HSE06 gives La₆UO₁₂ (space group R3̄) a calculated energy gap of 3.7 eV. PBEsol+DMFT gives ZnRhSi₂ (space group P4/nmm) (under uniaxial strain of +4.5% in the [010] direction) a calculated energy gap of 0.0 eV. HSE03 predicts that Sr₃PbO₄ (space group Pm3̄m) has a calculated energy gap of 2.0 eV. vdW-DF gives K3AsP2 (space group C2/c) (+0.8% uniaxial strain along [100]) a calculated energy gap of 0.6 eV.